crystal	system	method	remark	result
bare β-Si3N4(0001)	reaction ZnEt2 → ZnEt* + Et* (dissociative adsorption), periodic cell with a 1.50 nm² cross section	r2SCAN+rVV10	-	d(Zn–N) of the new bond in the product 1.88 angstrom; d(C–Si) of the new bond in the product 1.86 angstrom
hydroxylated wurtzite ZnO(0001), with 5.6 bridging OH per nm²	reaction OH* + aniline → NHPh* + H2O (surface group's replacement), 1.08 nm² cell	r2SCAN+rVV10	the polar slab has an unscreened field; the product isn't quite the equation's	d(Zn-N) of the new bond, product 1.98 angstrom